| compound | functional | remark | thermochemical threshold at 0 K [eV] |
|---|---|---|---|
| the gas-phase dissociative ionization e⁻ + MoCl5(NHtBu) → MoCl4(NHtBu) + Cl⁺ + 2 e⁻ | ωB97M-V//ωB97X-D3(BJ) | not checked against measurements; the neutral has a lower form | 13.95 |